crystal, symmetry, case, method, remark, workfunction [eV], measured
AlNi, "Pm3̄m, #221", "crystal surface cut parallel to the (2 2 1̄) plane, unreconstructed, vicinal to (110), most stable step-edge termination (PBEsol, mid-range chemical potentials), lowest-coordinated atom 7-fold Al, excess of 0.5 Al atoms per period relative to bulk plus terraces", PBEsol, not checked against measurements, 4.5, -
Ni2Al3, P-3m1, "(11-21) surface, outer planes as cut: Al/Ni/Al/Al at depths of 0.0/0.3/0.7/1.2 Å, axes: 4.0 × 4.0 × 4.9 Å", RPBE//rev-vdW-DF2, not checked against measurements, 4.3, -
VAl3, I4/mmm, "(213) surface, outer planes as cut: V/Al/Al/Al at depths of 0.0/0.4/0.7/1.1 Å, axes: 3.8 × 3.8 × 8.3 Å", r2SCAN+rVV10//rev-vdW-DF2, not checked against measurements, 4.2, -
AlRu, "Pm3̄m, #221", "(430) face, unreconstructed stepped surface with (110) terraces, edge termination ranked second in stability by PBEsol at midpoint chemical potentials, minimum coordination number 8 (on Ru), Al-deficient by 0.5 atoms per period vs. bulk and terraces", r2SCAN+rVV10 on rescaled PBEsol geometries, "not checked against measurements; run without spin, though a magnetic state lies lower", 4.7, -
MoSi₂, -, "crystal surface cut parallel to the (2 1 1̄) plane, C11b structure, unreconstructed, vicinal to (110), lowest-energy edge termination in PBEsol at midway chemical potentials, whose least coordinated atom is Si with 5 neighbours, stoichiometric", RPBE on rescaled PBEsol geometries, not checked against measurements, 4.4, -
Cu(100) surface alloy with 25 at.% Au in the outermost layer, -, -, r2SCAN+rVV10, the added element's arrangement is assumed, 4.8, -
Ru, P63/mmc, "(20-23) surface, unreconstructed, terrace ending in a close pair of planes, vicinal to (10-11), second lowest-energy edge termination in PBEsol, whose least coordinated atom is Ru with 7 neighbours", PBEsol, not checked against measurements, 4.8, "Ru (hcp, P63/mmc): work function = 4.52 eV (photoelectric)"
Rh2Si, Pnma, "(102) surface, outer planes as cut: Si/Si2/Si/Rh at depths of 0.0/0.2/0.4/0.6 Å, axes: 5.5 × 3.9 × 7.4 Å", rev-vdW-DF2, not checked against measurements, 4.7, -